Computed values

r²SCAN predicts that a neutral Ag vacancy (next to 7 Ag and 3 Sb) in BaAg3Sb2 (space group P-1) (24-atom cell) has an average outward displacement of the defect's nearest neighbors of -0.085 angstrom and a largest host-atom relaxation distance of 0.600 angstrom. r²SCAN predicts that a neutral Ta-on-Na antisite (4-fold site) in NaTaO3 (space group Cmcm) (40-atom cell) has an average outward displacement of the defect's nearest neighbors of -0.259 angstrom and a largest host-atom relaxation distance of 0.309 angstrom. r²SCAN predicts that a neutral vacant zirconium site (13-fold site) in ZnAgZr<sub>4</sub> (space group P4/mmm) (cell size N<sub>atoms</sub> = 24) has an average outward displacement of the defect's nearest neighbors of -0.106 angstrom and a largest host-atom relaxation distance of 0.375 angstrom. r²SCAN gives a neutral Si vacancy (next to 8 Ni and 1 Pt) in PtNi3Si2 (space group P4mm) (24-atom cell) an average outward displacement of the defect's nearest neighbors of 0.013 angstrom and a largest host-atom relaxation distance of 0.097 angstrom. r²SCAN gives a neutral Cr vacancy (site 1 of 3) in TlCr5S8 (space group C2/m) (28-atom cell) (remark: not the ground state) an average outward displacement of the defect's nearest neighbors of 0.069 angstrom and a largest host-atom relaxation distance of 0.494 angstrom. r²SCAN predicts that a neutral vacant boron site in Ca<sub>3</sub>BPO<sub>3</sub> (space group P6<sub>3</sub>/mmc) (cell size N<sub>atoms</sub> = 48) has an average outward displacement of the defect's nearest neighbors of 0.055 angstrom and a largest host-atom relaxation distance of 0.228 angstrom. r²SCAN gives a neutral vacant carbon site in SnSi<sub>6</sub>C (space group P1) (cell size N<sub>atoms</sub> = 32) an average outward displacement of the defect's nearest neighbors of -0.172 angstrom and a largest host-atom relaxation distance of 1.397 angstrom. r²SCAN gives a neutral vacant zinc site (next to 2 Pd and 10 Zn) in Zn<sub>7</sub>Pd (space group Fm-3m) (cell size N<sub>atoms</sub> = 32) an average outward displacement of the defect's nearest neighbors of -0.044 angstrom and a largest host-atom relaxation distance of 0.065 angstrom. r²SCAN gives a neutral Ni vacancy (next to 8 Ni and 4 Sb) in Ni6InSb (space group P4/mmm) (32-atom cell) an average outward displacement of the defect's nearest neighbors of -0.013 angstrom and a largest host-atom relaxation distance of 0.053 angstrom. r²SCAN predicts that a neutral vacant aluminum site (12-fold site) in Al<sub>3</sub>Co<sub>3</sub>NbTa (space group P4mm) (cell size N<sub>atoms</sub> = 32) has an average outward displacement of the defect's nearest neighbors of -0.022 angstrom and a largest host-atom relaxation distance of 0.134 angstrom. r²SCAN gives a neutral Ru-on-Al antisite (8-fold site) in RuFe2Al3 (space group P4/mmm) (24-atom cell) an average outward displacement of the defect's nearest neighbors of 0.031 angstrom and a largest host-atom relaxation distance of 0.032 angstrom. r²SCAN gives a neutral molybdenum-on-tantalum antisite defect in RhMoNbTa (space group F-43m) (cell size N<sub>atoms</sub> = 32) an average outward displacement of the defect's nearest neighbors of 0.048 angstrom and a largest host-atom relaxation distance of 0.101 angstrom. r²SCAN gives a neutral vacant iron site in FeAcSrO<sub>4</sub> (space group I4mm) (cell size N<sub>atoms</sub> = 35) an average outward displacement of the defect's nearest neighbors of 0.176 angstrom and a largest host-atom relaxation distance of 0.228 angstrom. PBEsol predicts that a neutral manganese-on-scandium antisite defect in MnZr<sub>3</sub>Sc<sub>3</sub>As<sub>2</sub> (space group P31m) (cell size N<sub>atoms</sub> = 27) has an average outward displacement of the defect's nearest neighbors of -0.032 angstrom and a largest host-atom relaxation distance of 0.197 angstrom. r2SCAN+D3(BJ) predicts that a neutral vacant sulfur site (site 3 of 3) in Sn<sub>3</sub>TiS<sub>6</sub>Se<sub>2</sub> (space group P-3m1) (cell size N<sub>atoms</sub> = 36) has an average outward displacement of the defect's nearest neighbors of 0.389 angstrom and a largest host-atom relaxation distance of 0.409 angstrom. r2SCAN+D3(BJ) predicts that a neutral selenium-on-sulfur antisite defect (site 1 of 6) in ordered Hf<sub>0.8</sub>Zr<sub>0.2</sub>S<sub>1.2</sub>Se<sub>0.8</sub> (space group P3m1) (cell size N<sub>atoms</sub> = 45) has an average outward displacement of the defect's nearest neighbors of 0.042 angstrom and a largest host-atom relaxation distance of 0.049 angstrom. r²SCAN gives a neutral vacant phosphorus site (site 1 of 4) in ordered NbAs<sub>0.375</sub>P<sub>0.625</sub> (space group Amm2) (cell size N<sub>atoms</sub> = 32) an average outward displacement of the defect's nearest neighbors of 0.034 angstrom and a largest host-atom relaxation distance of 0.071 angstrom. r²SCAN gives a neutral vacant tellurium site (site 2 of 2) in BiAg<sub>5</sub>Te<sub>6</sub> (space group C2/m) (cell size N<sub>atoms</sub> = 36) an average outward displacement of the defect's nearest neighbors of 0.026 angstrom and a largest host-atom relaxation distance of 0.489 angstrom. r²SCAN predicts that a neutral nickel-on-cobalt antisite defect in W<sub>2</sub>NiCoP<sub>4</sub> (space group P-3m1) (cell size N<sub>atoms</sub> = 32) has an average outward displacement of the defect's nearest neighbors of 0.030 angstrom and a largest host-atom relaxation distance of 0.031 angstrom. r²SCAN predicts that a neutral vacant titanium site (next to 6 Ga, 2 Ti and 4 Zn) in Ga<sub>5</sub>Zn<sub>2</sub>Ti<sub>5</sub> (space group C2/m) (cell size N<sub>atoms</sub> = 36) has an average outward displacement of the defect's nearest neighbors of -0.059 angstrom and a largest host-atom relaxation distance of 0.167 angstrom. r²SCAN gives a neutral zinc-on-palladium antisite defect in Zn<sub>3</sub>Pd<sub>2</sub>PtMg<sub>3</sub> (space group P-62m) (cell size N<sub>atoms</sub> = 27) an average outward displacement of the defect's nearest neighbors of 0.002 angstrom and a largest host-atom relaxation distance of 0.099 angstrom. r²SCAN gives a neutral zinc-on-arsenic antisite defect (5-fold site) in ZnPd<sub>4</sub>Ba<sub>2</sub>As<sub>3</sub> (space group P-4m2) (cell size N<sub>atoms</sub> = 30) an average outward displacement of the defect's nearest neighbors of 0.189 angstrom and a largest host-atom relaxation distance of 0.238 angstrom. r²SCAN predicts that a neutral vacant platinum site (next to 4 Si, 1 Ti and 3 Zr) in ordered Zr<sub>0.5</sub>Ti<sub>0.5</sub>PtSi (space group R3m) (cell size N<sub>atoms</sub> = 24) has an average outward displacement of the defect's nearest neighbors of -0.123 angstrom and a largest host-atom relaxation distance of 0.314 angstrom. r²SCAN gives a neutral vacant tellurium site (site 4 of 5) in Zn<sub>6</sub>SeTe<sub>5</sub> (space group Pm) (cell size N<sub>atoms</sub> = 24) an average outward displacement of the defect's nearest neighbors of -0.301 angstrom and a largest host-atom relaxation distance of 1.977 angstrom.